Calculated properties

## InAsS3 (#12), constrained to the InSbS3 lattice
HSE06+D3(BJ) results
calculated band gap: 1.65 eV

## B6N5As (Pmm2)
LDA results
calculated band gap: 0.00 eV

## Ta4Ga2CN (P-3m1)
r²SCAN results
calculated band gap: 0.00 eV

## InGa2Al2As5 (#8)
GW (G₀W₀@HSE06) results
calculated band gap: 1.94 eV

## CuBC4N4 (#215), (111)-plane biaxial strain: +1.2%
HISS results
calculated band gap: 5.46 eV

## MgZn5Se6 (#156)
HSE results
calculated band gap: 2.55 eV

## Sc3Ni (#71)
HSE12s results
calculated band gap: 0.00 eV

## HfCoGe2Si2 (#160)
HSE results
calculated band gap: 0.00 eV

## ordered Ge0.125Si0.875C (#216)
r²SCAN results
calculated band gap: 1.79 eV

## VTa2B2 (#127), constrained to the VMo2B2 lattice
r2SCAN-L results
calculated band gap: 0.00 eV

## V2PdCuS4 (#164)
TM results
calculated band gap: 0.00 eV

## CdHgZn4S6 (#156)
HSE results
calculated band gap: 1.81 eV